With transition-state theory on r²SCAN+rVV10, we obtain for the reaction O-WCl5* + H2O → O-WCl4(OH)* + HCl (co-reactant's ligand exchange; following O-H* + WCl6 → O-WCl5* + HCl; the grafted W is bonded to one O of the surface) on α-cristobalite SiO2(101) at a hydroxyl coverage of 4.9 nm⁻² (one OH per silanol Si) (1.63 nm² surface cell) (remark: this method missed its lab check on barriers) a decadic logarithm of the rate of passage over the barrier (s⁻¹ per empty site) starting from gas at 1 Torr and 100 °C of -5.1, a decadic logarithm of the rate of passage over the barrier (s⁻¹ per empty site) starting from gas at 1 Torr and 200 °C of -3.7, a decadic logarithm of the rate of passage over the barrier (s⁻¹ per empty site) starting from gas at 1 Torr and 300 °C of -2.8, a decadic logarithm of the rate of passage over the barrier (s⁻¹ per empty site) starting from gas at 1 Torr and 400 °C of -2.1, a log10 of the first-order rate constant in s⁻¹ for barrier crossing from the adsorbed state at 100 °C of -3.9 and a log10 of the first-order rate constant in s⁻¹ for barrier crossing from the adsorbed state at 200 °C of -0.5.